Simulation summary

compound; case; functional; remark; static sublimation energy (no vibrations) [kJ/mol]; sublimation enthalpy at 298 K (estimated as the static energy minus 2RT) [kJ/mol]
solid Cd(C6H10NS2)2(py) (C6H10NS2 has SMILES S=C([S-])N1CCCCC1); molecular crystal, space group P21/c, 4 formula units per primitive cell; r2SCAN+rVV10//rev-vdW-DF2; the same calculation in rev-vdW-DF2 missed its lab check on differences between like compounds; 208.4; 203.4